Computed values

Within HSE06 on r2SCAN+rVV10 geometries, Gd-doped wurtzite Al$_{0.83}$Sc$_{0.17}$N with Gd on 2.08% of cation sites (stress-free, one quasi-random Al39Sc8GdN48 cell, uniform polarization reversal through the layered hexagonal structure) (remark: not checked against measurements) is found to have a ΔE$_{sw}$ (switching barrier) of 154.0 meV per formula unit.